polar orthorhombic Hf0.5Zr0.5O2(111) thin film (space group Pca2_1) with platinum (111) top and bottom electrodes shorted together, 6 cation planes thick, ordered alloy, fcc Pt strained to fit the film, abrupt single-domain model, polarization counted from cubic fluorite, polarized from bottom to top, with one O vacancy just above cation plane 5 from the bottom (by its place in the cubic fluorite), on a site that is threefold in the bulk, one per 45 Å², neutral cell
functional: r2SCAN+rVV10
remark: not checked against measurements; an electrode reconstructed; the vacancy moved to another sort of site, and these values are for that one
d(vacancy–nearest Zr) after relaxation: 2.30 Å
d(vacancy–nearest Pt) after relaxation: 2.47 Å
d(vacancy–nearest O) after relaxation: 2.11 Å
d(vacancy–nearest Hf) after relaxation: 2.11 Å

polar orthorhombic Hf0.5Zr0.5O2(111) thin film (space group Pca2_1) with iridium (111) top and bottom electrodes shorted together, 6 cation planes thick, ordered alloy, fcc Ir strained to fit the film, abrupt single-domain model, polarization counted from cubic fluorite, polarized from bottom to top, with one O vacancy just above cation plane 1 from the bottom (by its place in the cubic fluorite), on a site that is threefold in the bulk, one per 45 Å², neutral cell
functional: r2SCAN+rVV10
remark: not checked against measurements
d(vacancy–nearest Zr) after relaxation: 2.17 Å
d(vacancy–nearest O) after relaxation: 1.87 Å
d(vacancy–nearest Ir) after relaxation: 2.43 Å
d(vacancy–nearest Hf) after relaxation: 2.22 Å

short-circuited Ru(0001)/Hf0.5Zr0.5O2(001)/Ru(0001) capacitor with a polar Pca2_1 film, 8 cation planes thick, ordered alloy, hcp Ru strained to fit the film, abrupt single-domain model, polarization counted from cubic fluorite, polarized from bottom to top, with one O vacancy in the outermost layer at the top interface, one per 79 Å², neutral cell
functional: r2SCAN+rVV10
remark: not checked against measurements; the electrode is strained by up to 5.9%
d(vacancy–nearest Zr) after relaxation: 2.35 Å
d(vacancy–nearest Ru) after relaxation: 2.28 Å
d(vacancy–nearest O) after relaxation: 2.45 Å
d(vacancy–nearest Hf) after relaxation: 2.00 Å

short-circuited metal-ferroelectric-metal capacitor with (001)-oriented Pca21 ZrO2 and IrAl(110) electrodes, 8 cation planes thick, CsCl-type IrAl strained to fit the film, abrupt single-domain model, polarization counted from cubic fluorite, polarized from bottom to top, with one O moved from the film's outermost layer into the electrode at the top interface, one per 80 Å², neutral cell
functional: r2SCAN+rVV10
remark: not checked against measurements
d(vacancy–nearest Zr) after relaxation: 1.77 Å
d(vacancy–nearest O) after relaxation: 1.85 Å
d(vacancy–nearest Ir) after relaxation: 1.98 Å
d(vacancy–nearest Al) after relaxation: 2.98 Å
relaxed O–Ir nearest-neighbor distance of the moved O: 2.09 Å
relaxed O–Al nearest-neighbor distance of the moved O: 1.82 Å